Calculated properties

* BiAu<sub>2</sub>Na<sub>4</sub>P (space group Amm2): r²SCAN distance to the next valence band 0.06 eV
* Tm<sub>4</sub>Na<sub>5</sub>Si<sub>4</sub>O<sub>16</sub>F (space group I-4): r²SCAN distance to the next valence band 0.00 eV